| compound | symmetry | case | functional | remark | result |
|---|---|---|---|---|---|
| (2×2)-O_hcp/Ru(0001) at θ_O = 0.25 | - | Al atom (bonded to 2 C, and to O and Ru of the surface) of intact adsorbed AlHMe2, at a coverage of 0.99/nm² | RPBE ΔSCF on r²SCAN+rVV10 geometries | its lab check passed, but had no case like this; partly dissociated, with a bond stretched by over 18%; its calibration, in a metal, may not carry over; at best metastable, as a reacted form is lower | Al 2p3/2 core-level binding energy relative to E_F (calibrated against one experimental peak) 72.65 eV |
| AlRu | No. 221 | free-standing 3.01 nm thick (111) film, 35 atomic layers, Al-terminated on both sides, T = 300 K, transport along [1-21] | PBEsol on rescaled r²SCAN geometries | not checked against measurements | G_ball/W 34.3 G₀/nm; ballistic conductance per unit cross-sectional area 0.882 ×10¹⁵ S/m²; ratio of ballistic conductance per cross-sectional area to that of the bulk 0.642; ratio of electrical conductivity to that of the bulk for a common constant relaxation time 0.418 |
| isolated slab with 8 metal-atom layers built from bulk P21/c Hf0.5Zr0.5O2 in the (-101) orientation | - | Hf/Zr alternating plane by plane, ε_xx = ε_yy = +1.5%, unpassivated | r²SCAN+rVV10 | not checked against measurements; the k-mesh can miss a band edge | E_vac − E_VBM averaged over both surfaces 6.63 eV; electron affinity E_vac − E_C (avg. of both sides) 2.07 eV; calculated electronic band gap (counting any surface states) 4.57 eV |
| amorphous indium gallium zinc oxide with an atomic ratio of In:Ga:Zn = 1:2:1 | - | O atom (bonded to 2 In and 1 Zn; 3.15 Å from the defect) at an O vacancy (charge +2; the missing O was bonded to 3 Ga; nearest metals Ga at 2.5 Å, Ga at 2.6 Å, Ga at 2.8 Å, Zn at 3.5 Å and Ga at 3.6 Å) | HSE06 on r²SCAN geometries | such values missed their lab check; a learned potential made the glass; includes a lasting rearrangement of the glass | C_Q (e²qQ/h) of ¹⁷O 5.58 MHz |
| Al(CH2CHCH2)I2 on Al/Ni-terminated NiAl(110) | - | - | r²SCAN+rVV10//rev-vdW-DF2 | the same calculation in rev-vdW-DF2 missed its lab check on binding energies; a bond is so stretched that an adsorbate may be little more than its pieces; some starts fell apart, so it may be short-lived | ΔG of adsorption at 200 °C and a pressure of 10 Pa, harmonic adsorbate model -1.15 eV; ΔG of adsorption at 300 °C and a pressure of 10 Pa, harmonic adsorbate model -0.86 eV; ΔG of adsorption at 400 °C and a pressure of 10 Pa, harmonic adsorbate model -0.58 eV |
| pair of neutral Ga and I atoms in vacuum | - | energy: CM frame, scattering: classical, potential: repulsive part, state: lowest found | scalar-relativistic CCSD(T) | not checked against measurements | momentum-transfer cross section at 100 eV 4.67 Å²; momentum-transfer cross section at 300 eV 2.96 Å² |
| H/Si(110) surface, H-covered everywhere but the reaction site | - | reaction AsH2C(CH3)3(g) → AsHC(CH3)3* + H* (dissociative adsorption) at two top atoms that surface each other across a trough (bare Si and bare Si), in-plane supercell area 1.25 nm² | HSE06-D3(BJ)//r²SCAN+rVV10 | not checked against measurements | reaction energy ΔE, separated reactants → product -2.85 eV |
| amorphous In-Ga oxide (In:Ga = 1:2) | - | O atom (bonded to 1 In and 2 Ga; 2.83 Å from the defect) at an O vacancy holding two H (charge 0; as two H on metals; the missing O was bonded to 1 In and 2 Ga; nearest metals Ga at 1.9 Å, In at 2.4 Å, In at 3.1 Å, Ga at 3.3 Å and Ga at 3.4 Å) | LAK on r²SCAN geometries | such values missed their lab check; a learned potential made the glass; includes a lasting rearrangement of the glass | C_Q (e²qQ/h) of ¹⁷O 5.59 MHz |
| amorphous Ga-Zn oxide (Ga:Zn = 1:2) | - | O atom (bonded to 2 Ga and 1 Zn; 3.32 Å from the defect) at an O vacancy (charge +2; the missing O was bonded to 2 Ga and 2 Zn; nearest metals Zn at 1.6 Å, Zn at 2.1 Å, Ga at 2.4 Å, Ga at 2.9 Å and Zn at 3.1 Å) | LAK on r²SCAN geometries | such values missed their lab check; a learned potential made the glass; includes a lasting rearrangement of the glass | C_Q (e²qQ/h) of ¹⁷O 5.38 MHz |
| gaseous CoH(CO)2 | - | - | ωB97X-D3(BJ) | - | permanent electric dipole moment (μ) 2.51 D |
| GaP(001)-2×2:H | - | reaction Ga(CH3)3(g) + H* → Ga(CH3)2* + CH4(g) (exchange with a surface group; the molecule's C atom bonds to the surface group's H atom, and the rest of the molecule stays on the surface) at a surface P atom, a single H on every dimer, surface cell of 1.18 nm² | HSE06-D3(BJ)//r²SCAN+rVV10 | not checked against measurements | binding energy before reaction (negative if bound) -1.06 eV; ΔE_rxn from the separated reactants to the separated products -0.92 eV; reaction energy excluding product desorption (separated reactants to adsorbed products) -1.12 eV; energy of desorption of the gaseous product 0.20 eV |
| SiH4 on a free-standing MoS2 monolayer | - | intact molecule, surface coverage 0.72 nm^-2 | RPBE-D3//r²SCAN+rVV10 | not checked against measurements | ΔE_ads (negative means binding) -0.22 eV |
| C2H4 on the (111) surface of rhodium precovered with 4.0 CH species per nm² | - | slab cell with a surface area of 1.01 nm² | r²SCAN+rVV10//rev-vdW-DF2 | the same calculation in rev-vdW-DF2 missed its lab check on clean surfaces; the slab's lower magnetic state isn't used | binding energy to the surface (negative if bound) -1.29 eV; weakening of adsorption relative to the clean surface (positive if weaker) 0.21 eV |
| SiICH3 adsorbed on Si/Ti-terminated Ti5Si3(0001) | - | - | rev-vdW-DF2 | the program warned about an electronic state | d_min(C–Ti), adsorbate C to surface Ti 2.60 angstrom; d_min(H–Ti), adsorbate H to surface Ti 2.09 angstrom; d_min(Si–Ti), adsorbate Si to surface Ti 2.42 angstrom; d_min(I–Ti), adsorbate I to surface Ti 2.80 angstrom; r_max(C–H), adsorbate-internal bonds 1.13 angstrom; C-Si bond length of the adsorbed species 1.92 angstrom |
| h-BN | - | boron–nitrogen divacancy, 0 charge state, lattice parameters fixed at experimental values | r²SCAN | - | mean Bader charge per atom for 2 N atoms lying 1.8 Å from the defect center -1.48 e; mean Bader charge per atom for 2 B atoms lying 1.8 Å from the defect center 1.48 e; mean Bader charge per atom for 2 B atoms lying 2.3 Å from the defect center 2.18 e; mean Bader charge per atom for 2 N atoms lying 2.3 Å from the defect center -2.20 e; mean Bader charge per atom for 2 N atoms lying 3.2 Å from the defect center -2.23 e; mean Bader charge per atom for 2 B atoms lying 3.2 Å from the defect center 2.21 e |
| α-cristobalite SiO2(101) with a single-silanol density of 4.9 nm⁻² | - | reaction O-H* + SiH2I2 → O-SiHI2* + H2 (first ligand exchange), A_cell = 1.63 nm² | r²SCAN+rVV10 | - | new Si-O bond length in the product 1.61 angstrom |